iPrOH adsorbed on Si0.5Ge0.5(100)-(2×1), with one Cl on each dimer atom, coverage 0.82 per nm², intact / ωB97M-V//r2SCAN+rVV10 (remark: not checked against measurements; one random arrangement of the alloy) / ΔE_ads (negative means binding): -0.38 eV
adsorbed CH3F on TMS-capped α-cristobalite SiO2(101), 2.4 O-TMS/nm² and 2.4 OH/nm², coverage 0.61 per nm², intact / rev-vdW-DF2//r2SCAN+rVV10 (remark: not checked against measurements; one of several forms of this termination) / ΔE_ads (negative means binding): -0.37 eV
Al(CH3)2Br(ads) on Mo(321) / RPBE//rev-vdW-DF2 (remark: the same calculation in rev-vdW-DF2 missed its lab check; some starts fell apart, so it may be short-lived) / binding energy to the surface (negative if bound): -1.53 eV / reaction energy to form it from solid aluminum and gaseous HBr, CH4 and H2: -1.29 eV
amorphous Si2N2O surface (NH2: 1.7 nm⁻², OH: 3.4 nm⁻², NH: 3.4 nm⁻²) with adsorbed WF6, coverage 0.85 per nm², intact / HSE06-D3//r2SCAN+rVV10 (remark: not checked against measurements; one small patch, and a learned potential made the glass; the surface is metastable, as it has a lower form; a bond of the surface opens) / ΔE_ads (negative means binding): -1.31 eV
SiMe4 adsorbed on Si(110), with one H on each top Si atom, coverage 0.80 per nm², intact / RPBE-D3//r2SCAN+rVV10 (remark: not checked against measurements) / ΔE_ads (negative means binding): -0.30 eV
ZrCl4 bound to hydroxylated α-Al2O3(0001), areal density of bridging OH 15.3/nm², coverage 0.73 per nm², intact / RPBE-D3//r2SCAN+rVV10 (remark: not checked against measurements) / ΔE_ads (negative means binding): -2.28 eV
BCl3 on β-Si3N4(0001) with surface coverages of 6.0 NH2/nm² and 6.0 NH/nm², coverage 0.67 per nm², intact / HSE06-D3//r2SCAN+rVV10 (remark: not checked against measurements) / ΔE_ads (negative means binding): -1.82 eV
GaCl3 adsorbate on a clean TiO2(101) substrate (anatase phase), coverage 0.86 per nm², intact / RPBE-D3//r2SCAN+rVV10 (remark: not checked against measurements; counts from the monomer, though the vapour can be largely dimers) / ΔE_ads (negative means binding): -1.76 eV
SiCl4 adsorbed on the clean Al(111) surface, coverage 0.91 per nm², intact / r2SCAN+rVV10 (remark: this method missed its lab check; at best metastable, as a reacted form is lower in r2SCAN+rVV10) / ΔE_ads (negative means binding): -0.36 eV
AsH3 adsorbate on non-crystalline HfO2 with an areal density of 6.7 OH groups per nm², coverage 0.84 per nm², intact / HSE06-D3//r2SCAN+rVV10 (remark: not checked against measurements; one small patch, and a learned potential made the glass) / ΔE_ads (negative means binding): -0.68 eV
SiH3(NiPr2) adsorbed on TiN(111), with a full layer of O in the places of the next N, coverage 1.08 per nm², intact / vdW-DF2 (remark: not checked against measurements; an idealized termination; at best metastable, as a reacted form is lower in r2SCAN+rVV10; a bond of the surface opens) / ΔE_ads (negative means binding): -1.21 eV
Al(MeCp)(CH3)2 adsorbed on Al/Sc-terminated Al3Sc(111) / r2SCAN+rVV10//rev-vdW-DF2 (remark: the same calculation in rev-vdW-DF2 missed its lab check; some starts fell apart, so it may be short-lived) / binding energy to the surface (negative if bound): -1.54 eV / formation energy with Al(s), CH4(g) and H2(g) as reference states: 6.95 eV